compound; space group; method; softest optical mode frequency at q = 0 (negative if unstable) [cm⁻¹]
Cd2AsCl; No. 156; PET-OMat-S (machine-learned potential); 28.70